compound & space group & case & method & result \\
\hline
InAl5N5As & Cm & - & r²SCAN & volume per atom 12.7 A^3/atom \\
Sc2IrCo & Fm-3m & (110) face, 11.1 Å thick film & GGA-PBEsol & spin polarisation of the electronic states near the Fermi level -0.73 %; largest on-site spin moment 0.382 μB \\